* aluminum nitride (#194), uniaxial [11-20] strain of +1.5%, laterally clamped: PBE harmonic average of the effective mass of holes over crystal directions 0.654 m₀, total energy per atom referenced to zero strain 3.160 meV/atom, longitudinal stress in uniaxial tension (+) or compression (−) 7.881 GPa
* Mg₃Zn₃S₅Se (#156), uniaxial strain ∥ [11-20]: -2.25%: PBE harmonic average of the effective mass of holes over crystal directions 0.439 m₀, total energy per atom referenced to zero strain 2.589 meV/atom, longitudinal stress in uniaxial tension (+) or compression (−) -1.607 GPa
* LiLaSb₂O₇ (#119): r2SCAN (remark: doubtful) harmonic average of the effective mass of holes over crystal directions 5.859 m₀
* MgZn₃O₄ (#25), (001) in-plane biaxial strain of +1.5%, no out-of-plane cell relaxation: PBE (remark: doubtful) harmonic average of the effective mass of holes over crystal directions 0.580 m₀
* β-HGaO₂: LDA (remark: doubtful) harmonic average of the effective mass of holes over crystal directions 1.074 m₀
* BST50 (#225), (001) in-plane biaxial strain of +1.5%, no out-of-plane cell relaxation: r2SCAN (remark: doubtful) harmonic average of the effective mass of holes over crystal directions 1.203 m₀
* MgZnO₂ (#8), uniaxial [001] strain of +4.5%, laterally clamped: PBE harmonic average of the effective mass of holes over crystal directions 0.877 m₀, total energy per atom referenced to zero strain 13.32 meV/atom, longitudinal stress in uniaxial tension (+) or compression (−) 7.625 GPa
* Li5SbO5 (C2/m), -1.5% uniaxial strain along [001]: GLLB-SC (remark: doubtful) harmonic average of the effective mass of holes over crystal directions 1.448 m₀
* AgBiSeTe (#160): PBE+D3(BJ) harmonic average of the effective mass of holes over crystal directions 0.257 m₀
* Bi2OSI2 (P-4m2): PBE+D3(BJ) harmonic average of the effective mass of holes over crystal directions 0.880 m₀
* SbBN₂ (#146): r2SCAN+D4 (remark: doubtful) harmonic average of the effective mass of holes over crystal directions 3.418 m₀
* NbW₂ReS₈ (#25): LDA harmonic average of the effective mass of holes over crystal directions 0.740 m₀
* B₃N₂P (#44): LDA (remark: doubtful) harmonic average of the effective mass of holes over crystal directions 0.324 m₀
* CdZnSe₂ (#156), uniaxial strain ∥ [0001]: +1.5%: PBEsol harmonic average of the effective mass of holes over crystal directions 0.181 m₀, total energy per atom referenced to zero strain 1.416 meV/atom, longitudinal stress in uniaxial tension (+) or compression (−) 1.260 GPa
* lead scandium niobate (#38), uniaxial strain ∥ [100]: +0.5%: PBEsol harmonic average of the effective mass of holes over crystal directions 0.575 m₀, total energy per atom referenced to zero strain 0.154 meV/atom, longitudinal stress in uniaxial tension (+) or compression (−) 0.873 GPa
* Y₂CdSe₄ (#156): LDA (remark: doubtful: the gap is so narrow that the bands may be inverted) harmonic average of the effective mass of holes over crystal directions 1.339 m₀
* anatase TiO2 (I41/amd), at 9 GPa: WC harmonic average of the effective mass of holes over crystal directions 1.361 m₀ [lab value: TiO2 (anatase, I41/amd) at ambient pressure: hole mass = 0.8 m_e]
* Cs₂ScTlCl₆ (#225), ε_biax = +1.6% in the (001) plane: PBEsol harmonic average of the effective mass of holes over crystal directions 0.679 m₀, total energy per atom referenced to zero strain 2.297 meV/atom, direction-averaged in-plane stress σ_ip (positive for tension) 0.766 GPa
* YInAl₂N₄ (#47): PBEsol harmonic average of the effective mass of holes over crystal directions 0.566 m₀
* LiSbCr4O8 (Imm2): PBEsol (remark: doubtful) harmonic average of the effective mass of holes over crystal directions 1.890 m₀
* orthorhombic tridymite (silicon dioxide) (#20), uniaxial strain ∥ [010]: +1%: LDA (remark: doubtful) harmonic average of the effective mass of holes over crystal directions 2.286 m₀
* Ba2LaTaO6 (Amm2): PBE (remark: doubtful) harmonic average of the effective mass of holes over crystal directions 0.819 m₀
* WMoTe₄ (#187), ε_biax = +3% in the (0001) plane: rev-vdW-DF2 harmonic average of the effective mass of holes over crystal directions 1.116 m₀, direction-averaged in-plane stress σ_ip (positive for tension) 4.132 GPa
* PbFe₂ZrO₆ (#146): PW91 harmonic average of the effective mass of holes over crystal directions 1.637 m₀, maximum atom-resolved spin moment 3.765 μ_B
* potassium hexachlorotitanate (#14): PBEsol (remark: doubtful) harmonic average of the effective mass of holes over crystal directions 2.071 m₀
* cesium auride (#221), uniaxial strain ∥ [111]: -1.5%: PBE harmonic average of the effective mass of holes over crystal directions 0.216 m₀, total energy per atom referenced to zero strain 0.657 meV/atom, longitudinal stress in uniaxial tension (+) or compression (−) -0.265 GPa
* LaZrNO2 (Pmma), at 2.5 GPa: PBEsol (remark: doubtful) harmonic average of the effective mass of holes over crystal directions 0.596 m₀
* zinc dichloride, 2D sheet: PBEsol harmonic average of the effective mass of holes over crystal directions 1.078 m₀
* monoclinic LiYO₂, ε_biax = +1.2% in the (001) plane: PBE (remark: doubtful) harmonic average of the effective mass of holes over crystal directions 1.485 m₀
* CsGeI₂Br (#123): r2SCAN+D3(BJ) harmonic average of the effective mass of holes over crystal directions 0.049 m₀
* BaHfSi₃O₉ (#188): mBJ harmonic average of the effective mass of holes over crystal directions 3.711 m₀
* MgCdSn₂O₆ (#146), uniaxial strain ∥ [0001]: +4.5%: r2SCAN harmonic average of the effective mass of holes over crystal directions 2.146 m₀, total energy per atom referenced to zero strain 11.98 meV/atom, longitudinal stress in uniaxial tension (+) or compression (−) 7.326 GPa